{"compound": "IrRhAl2", "space_group": "No. 123", "method": "PBEsol", "bulk modulus B [GPa]": 230}
{"compound": "B2 RuGa", "space_group": "Pm-3m", "method": "PET-OMAD-S (machine-learned potential)", "bulk modulus B [GPa]": 206}
{"compound": "InAlN2", "space_group": "R-3m", "system": "on the lattice of ScAlN2", "method": "PET-OMAD-S (machine-learned potential)", "bulk modulus B [GPa]": 302}
{"compound": "CuNiAl3", "space_group": "No. 156", "method": "PBEsol", "bulk modulus B [GPa]": 130}
{"compound": "CSi5", "space_group": "No. 119", "method": "PBEsol", "bulk modulus B [GPa]": 114}
{"compound": "RhAl", "space_group": "No. 194", "method": "PBEsol", "bulk modulus B [GPa]": 189}
{"compound": "GeSSe", "space_group": "No. 156", "method": "LDA", "bulk modulus B [GPa]": 43}
{"compound": "SiSn", "space_group": "No. 187", "system": "+0.75% (0001) biaxial strain", "method": "PBEsol", "bulk modulus B [GPa]": 58}